Simulation summary

Task: estimate the r²SCANh result for CaCd₃Mg₈S₁₂ in #1.
Answer: magnetic moment 0.00 μB/atom

Q: What does DFT-r2SCAN give for delta-NTa in #225?
A: The magnetic moment is 0.00 μB/atom.

Task: estimate the r²SCAN+rVV10 result for Pb16O15Se in Cm.
Answer: magnetic moment 0.00 μB/atom

Task: estimate the DFT-r2SCAN result for GeMnTa in #189 (remark: the magnetic order is undecided).
Answer: magnetic moment 0.27 μB/atom

Task: estimate the DFT-r2SCAN result for Al₆Fe₅Mn in #12.
Answer: magnetic moment 0.00 μB/atom

Q: What does DFT-r2SCAN give for CoMn in #123 (remark: the magnetic order is undecided)?
A: The magnetic moment is 0.47 μB/atom.

Q: What does DFT-r2SCAN give for α-CaF₂?
A: The magnetic moment is 0.00 μB/atom.

Q: What does DFT-HSE06 give for CoIn₁₆O₄₈Si₁₅ in #149 (remark: the magnetic order is undecided)?
A: The magnetic moment is 0.01 μB/atom.